Simulation summary

Within r²SCAN-D4//ωB97X-D3(BJ), the gas-phase dissociation GaH2(NEt2) → GaH(NEt2) + H (remark: not checked against measurements) is found to have a bond dissociation energy D_0 of 3.34 eV. Within CCSD(T)//ωB97X-D3(BJ), the gas-phase dissociation Ga(O2CH) → Ga + O2CH (remark: not checked against measurements) is found to have a bond dissociation energy D_0 of 4.89 eV. Within ωB97M-V//ωB97X-D3(BJ), the gas-phase dissociation BBr3(thf) → BBr3 + THF (thf: tetrahydrofuran) (remark: not checked against measurements) is found to have a bond dissociation energy D_0 of 0.88 eV. Within PBE0-D3(BJ)//ωB97X-D3(BJ), the gas-phase dissociation Si(vinyl)Cl2 → Si(vinyl)Cl + Cl (remark: not checked against measurements) is found to have a bond dissociation energy D_0 of 3.40 eV. Within CCSD(T)//ωB97X-D3(BJ), the gas-phase dissociation RuMe(CO)2 → Ru(CO)2 + CH3 (remark: not checked against measurements) is found to have a bond dissociation energy D_0 of 2.08 eV. Within B2GP-PLYP-D3(BJ)//ωB97X-D3(BJ), the splitting of a free AsOI molecule into neutral AsO and I fragments (remark: not checked against measurements) is found to have a bond dissociation energy D_0 of 2.17 eV. Within r²SCAN-D4//ωB97X-D3(BJ), the splitting of a free MoO2S molecule into neutral MoO2 and S fragments (remark: not checked against measurements) is found to have a bond dissociation energy D_0 of 4.38 eV. Within ωB97M-V//ωB97X-D3(BJ), the gas-phase dissociation SnClBr3 → SnClBr2 + Br (remark: not checked against measurements) is found to have a bond dissociation energy D_0 of 2.90 eV. the splitting of a free SiHClI molecule into neutral SiClI and H fragments was studied in CCSD(T)//ωB97X-D3(BJ) (remark: not checked against measurements), where its bond dissociation energy D_0 equals 2.05 eV. the gas-phase dissociation Hf(NMe2)2(OMe) → Hf(NMe2)(OMe) + NMe2 was studied in ωB97M-V//ωB97X-D3(BJ) (remark: not checked against measurements), where its bond dissociation energy D_0 equals 3.63 eV. the splitting of a free BH(PH3) molecule into neutral B(PH3) and H fragments was studied in r²SCAN-D4//ωB97X-D3(BJ) (remark: not checked against measurements; a ground state's spin is unsure), where its bond dissociation energy D_0 equals 4.14 eV. the gas-phase dissociation MoOF3 → MoF3 + O was studied in CCSD(T)//ωB97X-D3(BJ) (remark: not checked against measurements; some of this molecule's thresholds have a large triples correction), where its bond dissociation energy D_0 equals 6.06 eV. Within B2GP-PLYP-D3(BJ)//ωB97X-D3(BJ), the gas-phase dissociation 1,3-C4H6 → CH2CHCCH2 + H (parent molecule: 1,3-butadiene) (remark: not checked against measurements) is found to have a bond dissociation energy D_0 of 4.22 eV. the splitting of a free TaF5(PH3) molecule into neutral TaF4(PH3) and F fragments was studied in ωB97M-V//ωB97X-D3(BJ) (remark: not checked against measurements), where its bond dissociation energy D_0 equals 6.14 eV. Within PBE0-D3(BJ)//ωB97X-D3(BJ), the gas-phase dissociation GaMeBr2 → GaBr2 + CH3 (remark: not checked against measurements) is found to have a bond dissociation energy D_0 of 3.01 eV. the gas-phase dissociation ScO(OH) → Sc(OH) + O was studied in PBE0-D3(BJ)//ωB97X-D3(BJ) (remark: not checked against measurements), where its bond dissociation energy D_0 equals 6.61 eV. Within B2GP-PLYP-D3(BJ)//ωB97X-D3(BJ), the reaction Zr(OH)2(g) → Zr(OH)(g) + OH(g) (remark: not checked against measurements; a ground state's spin is unsure; spin-contaminated) is found to have a bond dissociation energy D_0 of 5.47 eV. the splitting of a free SnF3 molecule into neutral SnF2 and F fragments was studied in ωB97M-V//ωB97X-D3(BJ) (remark: not checked against measurements), where its bond dissociation energy D_0 equals 2.57 eV. Within PBE0-D3(BJ)//ωB97X-D3(BJ), the gas-phase dissociation ScCl3(NHMe2) → ScCl2(NHMe2) + Cl (remark: not checked against measurements) is found to have a bond dissociation energy D_0 of 5.31 eV. the gas-phase dissociation CHF2CHF → CHF2CF + H (parent molecule: 1,2,2-trifluoroethyl radical) was studied in PBE0-D3(BJ)//ωB97X-D3(BJ) (remark: not checked against measurements), where its bond dissociation energy D_0 equals 4.26 eV. Within r²SCAN-D4//ωB97X-D3(BJ), the splitting of a free HN3 molecule into neutral NNN and H fragments (parent molecule: hydrazoic acid) (remark: not checked against measurements) is found to have a bond dissociation energy D_0 of 3.63 eV. Within B2GP-PLYP-D3(BJ)//ωB97X-D3(BJ), the gas-phase dissociation AlMe2(PH3) → AlMe2 + PH3 (remark: not checked against measurements) is found to have a bond dissociation energy D_0 of 0.40 eV. Within r²SCAN-D4//ωB97X-D3(BJ), the gas-phase dissociation benzotriazole → C6H4N3 (SMILES c1ccc2c(c1)[N]N=N2) + H (remark: not checked against measurements) is found to have a bond dissociation energy D_0 of 4.33 eV. Within r²SCAN-D4//ωB97X-D3(BJ), the splitting of a free GeBr3I molecule into neutral GeBr2I and Br fragments (remark: not checked against measurements) is found to have a bond dissociation energy D_0 of 2.93 eV. Within CCSD(T)//ωB97X-D3(BJ), the gas-phase dissociation InCl2(NMe2) → InCl2 + NMe2 (remark: not checked against measurements) is found to have a bond dissociation energy D_0 of 2.48 eV. Within r²SCAN-D4//ωB97X-D3(BJ), the splitting of a free GeHF2Cl molecule into neutral GeHF2 and Cl fragments (remark: not checked against measurements) is found to have a bond dissociation energy D_0 of 4.05 eV. the gas-phase dissociation Zr(MeCp)2(OMe) → Zr(MeCp)(OMe) + MeCp was studied in PBE0-D3(BJ)//ωB97X-D3(BJ) (remark: not checked against measurements), where its bond dissociation energy D_0 equals 4.30 eV. Within PBE0-D3(BJ)//ωB97X-D3(BJ), the reaction RuF(CO)2(g) → RuF(CO)(g) + CO(g) (remark: not checked against measurements) is found to have a bond dissociation energy D_0 of 2.38 eV. Within PBE0-D3(BJ)//ωB97X-D3(BJ), the gas-phase dissociation Bi(OH) → Bi + OH (remark: not checked against measurements) is found to have a bond dissociation energy D_0 of 2.70 eV. the gas-phase dissociation AcOnBu → nBu + OAc (parent molecule: butyl acetate) was studied in B2GP-PLYP-D3(BJ)//ωB97X-D3(BJ) (remark: not checked against measurements), where its bond dissociation energy D_0 equals 3.70 eV. Within B2GP-PLYP-D3(BJ)//ωB97X-D3(BJ), the gas-phase dissociation RhHCl2 → RhHCl + Cl (remark: not checked against measurements; a ground state's spin is unsure) is found to have a bond dissociation energy D_0 of 2.86 eV. the gas-phase dissociation MoO2Cl(NEt2) → MoO2(NEt2) + Cl was studied in B2GP-PLYP-D3(BJ)//ωB97X-D3(BJ) (remark: not checked against measurements), where its bond dissociation energy D_0 equals 4.53 eV.